Calculated properties

* InGaZnO4 (amorphous, low density, 5.24 g/cm³), O atom (bonded to 2 Ga and 1 Zn at 1.77 to 1.94 Å), defect-free quenched configuration #1: HSE06 on r²SCAN geometries (remark: such values missed their lab check; a learned potential made the glass) ¹⁷O quadrupolar coupling constant C_Q 4.99 MHz